AuGaSSe (Cm, monoclinic) by PBE+D3(BJ) → average distance from the Au site to its 4 nearest neighbors 2.450 Å
SrCaAu4As4 (C2/m, monoclinic) by PBEsol → average distance from the Au site to its 4 nearest neighbors 2.694 Å
In4AuSb5 (Cm, monoclinic) by PBE → average distance from the Au site to its 4 nearest neighbors 2.692 Å